First-principles data

With BLYP+U, we obtain for Cu1 Ga1 O6 Sn2 (space group R3) (on the lattice of CuAlSn2O6) a calculated band gap of 0.25 eV.
Calculations on Al1 Pd1 Ti1 (space group P6$_{3}$/mmc) (+2% biaxial strain in the (0001) plane) with HSE06 hybrid DFT yield a calculated band gap of 0.00 eV.
Calculations on Ca1 Cl1 Mg1 P1 (space group R$\bar{3}$m) with HSE06+D3 yield a calculated band gap of 2.87 eV.
With rev-vdW-DF2, we obtain for AlBAsSb (space group R3m) (at 8 GPa) a calculated band gap of 0.00 eV.
With HSE06 hybrid DFT, we obtain for ordered HfPtSe$_{3.5}$Te$_{0.5}$ (space group P3m1) a calculated band gap of 0.37 eV.
Calculations on Bi2 Cu1 La1 (space group P4/nmm) with HSE06 hybrid DFT yield a calculated band gap of 0.00 eV.
Calculations on ordered Sr$_{0.5}$Ca$_{0.5}$Sb$_{2}$ (space group P$\bar{1}$) (+1% biaxial strain in the (001) plane) with r2SCAN+rVV10 yield a calculated band gap of 0.00 eV.
With r2SCANh, we obtain for H1 I2 Nd1 (space group P6$_{3}$/mmc) (+2.25% shear strain between [11-20] and [0001]) (remark: doubtful: the run may have ended in a false, metastable or unconverged electronic or spin state) a calculated band gap of 2.09 eV.
Calculations on Mo6 Ta2 Zr1 (space group P$\bar{3}$1m) with HSE06 hybrid DFT yield a calculated band gap of 0.00 eV.
With HSE06 hybrid DFT, we obtain for ordered AgGaS$_{0.5}$Se$_{1.5}$ (space group C2) a calculated band gap of 1.59 eV.
With HSE06 hybrid DFT, we obtain for Rh2O3(II)-type Ga$_{2}$O$_{3}$ (+1% biaxial strain in the (100) plane) a calculated band gap of 4.22 eV. In the lab, unstrained Ga2O3 (monoclinic, C2/m) shows a band gap of 4.9 eV.
Calculations on B4 Ca2 Co4 N1 O1 (space group Cmmm) (+2.4% uniaxial strain along [100]) with DFT-LDA yield a calculated band gap of 0.00 eV.